DFT results

Si, complex formed by a C interstitial and a substitutional Zn impurity (Cᵢ–Zn(Si)), charge -1, spin 1/2, about C2v symmetry, nucleus: Si with 1 Zn at 2.29 Å and 3 Si at 2.32 to 2.33 Å, 3.5 Å from the atom with the most spin, mean of 2 alike
functional: HSE06
remark: a lower, rearranged state exists; the isotropic part lacks core polarization
²⁹Si HFC A_xx (principal value of smallest magnitude): -53.5 MHz
intermediate-magnitude principal value of the ²⁹Si hyperfine tensor: -53.5 MHz
largest-magnitude principal component of A(²⁹Si): -66.5 MHz